Computed values

formula; space group; system; theory; calculated band gap [eV]
Rh3Ga(100); Pmmn, #59; 4.4 Å thick; DFT-PBEsol; 0.00
CrP; I41md; (100) surface, 9.0 Å film; DFT-r2SCAN; 0.00
CaAl4(100); I4/mmm, #139; 10.7 Å thick; PBEsol+D4; 0.00
ScAgZnAl(110); F-43m, #216; 6.8 Å thick; DFT-HSE06; 0.00
NaO3Cl(110); P213, #198; 9.3 Å thick; HISS; 7.32
Ga3As2N; Cmc21, #36; -; PBEsol+D3; 0.68
Rh4As4Te3Se; R3; -; SCAN0; 1.78
Hf2O; Pnnm, #58; -; SCAN+rVV10; 0.00
cadmium niobate; C2/m, #12; -; SCAN; 3.76
carbon nitride imide (HC2N3); -; (110)-oriented surface, 7.7 Å thick; r2SCAN+D3(BJ)-ATM; 3.38
Ba3TaNbTiO9; P3m1; -; DFT-PBEsol; 0.00
Ru4Ni; Immm; (001) surface, 6.5 Å film; r2SCAN+rVV10; 0.00
Cs2CuAuCl6; I4/mmm; (100) surface, 14.2 Å film; DFT-HSE06; 1.69
YMnFeGe2(100); I-4m2, #119; 5.8 Å thick; DFT-HSE06; 0.00
RuTlTeO6(11-20); P312, #149; 10.5 Å thick; PBEsol+DMFT; 0.00
PdAg2F5(110); C2/c, #15; 9.6 Å thick; HISS; 0.51
manganese tetraboride; -; slab model of the (010) surface, about 11 Å thick, with carbon in place of the outermost boron; HISS; 0.00
Ta3Ni4(100); I4/mmm, #139; 7.8 Å thick; vdW-DF-C09; 0.00
Ba3As; R-3m, #166; -; DFT-HSE06; 0.00
Sc3CF3; R-3, #148; -; HSE06+D3(BJ); 0.00
LaVN2(10-10); P3121, #152; 6.4 Å thick; PBEsol+DMFT; 0.00
VZrCN; R-3m; -; vdW-DF3-opt1; 0.00
InGa5N6(100); C2, #5; 14.6 Å thick; PBEsol+D3(BJ); 1.21
ordered LaSe0.75S1.25; P1, #1; -; DFT-HSE06; 0.93
Zn2InPN4; Pmn21, #31; -; DFT-HSE06; 2.87
SrZn2; P63/mmc, #194; -; HSEsol; 0.00
ordered GaAs0.4Sb0.6(100); I-4m2, #119; 4.2 Å thick; DFT-HSE06; 1.34
Ba3Nb2SnO9; P-3m1; -; DFT-r2SCAN; 0.00
Ag4Al3; R3, #146; -; SOGGA; 0.00
Y4PdCu2Zn; -; slab model of the (11-20) surface, roughly 7 Å in thickness, corresponding to a {110} face of the cubic parent; DFT-PBEsol; 0.00
PdNi2B(010); Cmcm, #63; 8.3 Å thick; HSE03; 0.00
K2MgGeSe4(001); I-42m, #121; 10.0 Å thick; DFT-HSE06; 1.16